DFT results

formula; space group; case; method; calculated smallest valence-to-conduction band gap at the same k-point [eV]
tetragonal SnSi7; I-42m, tetragonal; -1% isotropic strain within the (001) plane; LDA; 0.803
rhombohedral Lu2OSeF2; R-3m, rhombohedral; -1% isotropic strain within the (11-20) plane; HSE06; 3.869